Simulation summary

- perovskite BaTiO3 with 7 Ca for Ba in 8 formula units, one quasi-random cell, stress-free, space group Pm, pseudocubic axes a ≤ b ≤ c: GGA-PBEsol (remark: not checked against measurements; the perovskite cell's tilts and polarity may come from its cation order) maximum absolute deviation of the lattice angles α, β, γ from 90° 0.2 °
- Be-doped rock-salt MgO (6 Be replacing Mg in 16 formula units), one quasi-random cell, stress-free, space group P1, pseudocubic axes a ≤ b ≤ c: r2SCAN+rVV10 (remark: not checked against measurements; the rock-salt cell is probably only metastable; the rock-salt cell is far from its ideal form) maximum absolute deviation of the lattice angles α, β, γ from 90° 7.0 °